Calculations on ordered GaSb₁.₅P₁.₅As (space group Imm2) (with the lattice vectors of Ga₂Al₃P₃As₂) with GGA-PBE yield a density of states within about 0.2 eV of the Fermi level of 0.365 states/eV per atom.

With GLLB-SC, we obtain for Ag5 Cl2 P1 S4 (space group Amm2) ((010) biaxial strain, ε∥ = +1.6%, ε⊥ = 0) a hole mass (harmonic mean over directions) of 1.376 m_e.

Calculations on ordered In₀.₅Al₁.₅O₃ (space group Cm) with MACE-MPA-0 (machine-learned potential) yield a shear modulus (Hill average) of 56.93 GPa, a Young's modulus (Hill average) of 152.5 GPa, a Poisson's ratio (Hill average) of 0.339, a longitudinal speed of sound in a polycrystal of 7.195 km/s, a transverse speed of sound in a polycrystal of 3.551 km/s and an elastic Debye temperature of 538.1 K.

With Stillinger-Weber (force field), we obtain for ordered ZnS₀.₂₅Se₀.₅Te₀.₂₅ (space group Pm) (remark: without LO-TO splitting) a highest zone-center phonon of 415 cm-1.

Calculations on C5 Ta4 Zr1 (space group C2/m) ((001) biaxial strain, ε∥ = +2.4%, ε⊥ = 0) with PET-OMat-S (machine-learned potential) yield an energy relative to the unstrained cell of 27.76 meV/atom and a mean in-plane stress, positive in tension of 15.19 GPa.

With GGA-PBEsol, we obtain for trechmannite (AgAsS₂) a formation energy of -0.13 eV/atom.

With EAM (force field), we obtain for Fe2Co3Pt3 (space group P-4m2) (+2.4% uniaxial strain along [001]) an energy relative to the unstrained cell of 1.752 meV/atom and a uniaxial stress, positive in tension of 2.024 GPa.

With GGA-PBEsol, we obtain for ordered CoGe₀.₂₅Si₀.₇₅ (space group Pmc2₁) a formation energy of -0.53 eV/atom.

With r2SCAN meta-GGA, we obtain for Ba2 F10 Fe1 Mg2 (space group C2/m) a largest spin moment on one atom of 3.700 μB.

Calculations on SRO (space group Imma) with revPBE yield a magnetic moment of 0.38 μB/atom. In experiments on SrRuO3 (GdFeO3-type orthorhombic perovskite, Pnma), the saturation moment per atom is 0.32 μB (approximate).

With PBE+D3(BJ), we obtain for B1 Mg1 Na1 O3 (space group C2/c) (uniaxially strained by +1% along [100]) a hole mass (harmonic mean over directions) of 1.581 m_e.

Calculations on Cd2 S3 Zn1 (space group I4̄m2) (uniaxially strained by +3% along [100]) with r2SCAN meta-GGA yield a volume of 23.6 Å³/atom.

Calculations on ordered Cs₀.₅K₀.₅HF₂ (space group I422) ((001) biaxial strain, ε∥ = +2.4%, ε⊥ = 0) with GGA-PBEsol yield a mean distance to the nearest neighbour of 1.611 Å, a shortest distance from Cs to its first shell of neighbours of 2.990 Å and a longest distance from Cs to its first shell of neighbours of 2.990 Å.

Calculations on I1 Lu1 P1 Tl1 (space group R3m) ((0001)-plane biaxial strain: -2.4%) with PBE+D3(BJ) yield a lattice constant a of 3.945 Å, a lattice constant c of 25.86 Å, a density of 7.678 g/cm³, a mean distance to the nearest neighbour of 2.832 Å, a shortest distance from Lu to its first shell of neighbours of 2.645 Å and a longest distance from Lu to its first shell of neighbours of 2.645 Å.

Calculations on C1 N2 Ta3 (space group Cm) with GGA-PBEsol yield a formation energy of -1.02 eV/atom.

Calculations on Co1 Ni1 Ru2 Si8 (space group C2/m) ((001)-plane biaxial strain: +1%) with DFT-LDA yield a density of states within about 0.4 eV of the Fermi level of 0.244 states/eV per atom.